Calculated properties

| Formula | Symmetry | System | Theory | Remark | Substitutional energy [eV] |
|---|---|---|---|---|---|
| TeV₂ | P4/nmm, No. 129 | P_Te center, 1 in 8 | LDA | doubtful: it includes the strain energy of another functional's geometry | -0.70 |
| InSbSn | R3m, No. 160 | Tl_In center (site 1 of 2), 1 in 8 | rev-vdW-DF2 | doubtful: it includes the strain energy of another functional's geometry | -0.01 |
| CrIrGa2 | Fm-3m | Si substituting for Ga, 1 in 16 | r²SCAN+rVV10 | doubtful: it includes the strain energy of another functional's geometry | 0.34 |
| MoO₇SeZn₂ | P2₁, No. 4 | P_O center (site 6 of 7), 1 in 28 | r2SCAN | - | 5.41 |
| T′-phase CuLa₂O₄ | - | Br_O center (6-fold site), 1 in 20 | SevenNet-l3i5 (machine-learned potential) | - | 2.05 |
| Co₃FeSc₂ | R-3m, No. 166 | Ni_Fe center, 1 in 4 | PET-OMat-S (machine-learned potential) | - | -0.21 |
| NiAs-type MgTe | - | P_Te center, 1 in 24 | PET-OMAD-S+D3(BJ) (machine-learned potential) | - | 1.19 |
| MgPb₂Se₃ | P-3m1, No. 164 | Cl_Se center (site 3 of 4), 1 in 18 | PBEsol | - | -0.29 |
| Cd₃Mg₂S₄Te | I-4m2, No. 119 | Au_Cd center (next to 4 S), 1 in 15 | r2SCAN | - | 2.76 |
| TaPd6Al | P4/mmm | In substituting for Pd (next to 4 Al and 8 Pd), 1 in 24 | r²SCAN+SOC | - | 0.86 |
| Pb₄SSe₃ | Cmmm, No. 65 | I_Se center (site 1 of 2), 1 in 12 | HSE06 | doubtful | 0.93 |
| Ga₅HfRu | P4/mmm, No. 123 | Sc_Hf center, 1 in 4 | r2SCAN | - | -0.75 |
| Pt₂Te₃ | C2/m, No. 12 | Li_Pt center (next to 3 Pt and 3 Te), 1 in 12 | r2SCAN | doubtful: it includes the strain energy of another functional's geometry | 0.67 |
| InMnRh₂ | Fm-3m, No. 225 | Pb_In center, 1 in 8 | PBEsol | not the ground state | 0.64 |
| Hg₈STe₇ | Fmm2, No. 42 | substitutional vanadium on the Hg site (site 2 of 4), 1 in 16 | vdW-DF | doubtful: it includes the strain energy of another functional's geometry | 0.37 |
| In3Al3P4As2 | P3m1 | Si substituting for P (site 4 of 4), 1 in 12 | PBEsol | - | 1.87 |
| As₄Hf₃Sr | P6₃/mmc, No. 194 | Ti_Hf center (site 2 of 2), 1 in 18 | r2SCAN | - | 0.48 |
| In3AlAs3Sb | Pmm2 | P substituting for Sb, 1 in 4 | r2SCAN | - | -0.53 |
| O₄Sn₃Zn | Amm2, No. 38 | Sb_Zn center (site 1 of 2), 1 in 4 | TM | doubtful: it includes the strain energy of another functional's geometry | -0.20 |
| IrMoV₂ | Fm-3m, No. 225 | W_V center, 1 in 16 | HSE06 | - | 1.27 |
| Hg₃S₂Se₂Zn | Cmm2, No. 35 | Cu_Zn center, 1 in 4 | PBEsol | - | 1.30 |
| PdAl3 | Pnma | Sn substituting for Al (9-fold site), 1 in 24 | SOGGA11 | doubtful: it includes the strain energy of another functional's geometry | 0.45 |
| Cu₁₁In₉ | P2/m, No. 10 | Cd_In center (site 1 of 5), 1 in 18 | vdW-DF2 | doubtful: it includes the strain energy of another functional's geometry | -0.26 |
| AgFRaS | P4/nmm, No. 129 | Cd_Ag center, 1 in 8 | r2SCAN | - | 0.69 |
| As₃Sc₄Te | Cmmm, No. 65 | Zr_Sc center (next to 5 As and 1 Te), 1 in 16 | PBEsol | - | 0.60 |
| CaCo₂PSi | I4mm, No. 107 | Ru_Co center, 1 in 10 | HSE06 | doubtful: it includes the strain energy of another functional's geometry | -0.98 |
| AlInN₆Sc₄ | Pmm2, No. 25 | Pb_In center, 1 in 4 | PET-OMAD-S+D3(BJ) (machine-learned potential) | doubtful | 2.34 |
| β-Al2TiO5 | Cmcm | B substituting for Al, 1 in 12 | LDA | doubtful: it includes the strain energy of another functional's geometry | 3.23 |
| B11 AgTi | P4/nmm, No. 129 | Bi_Ti center, 1 in 16 | PBEsol | - | 0.65 |
| AlAu₂Pd₂ | I4/mmm, No. 139 | Zn_Al center, 1 in 5 | LDA | doubtful: it includes the strain energy of another functional's geometry | 0.90 |
| P₂W | Cmc2₁, No. 36 | Bi_W center, 1 in 12 | r²SCAN-L | doubtful: it includes the strain energy of another functional's geometry | 4.90 |
| Si₂V | I4/mmm, No. 139 | Ge_Si center, 1 in 18 | r2SCAN | - | 0.64 |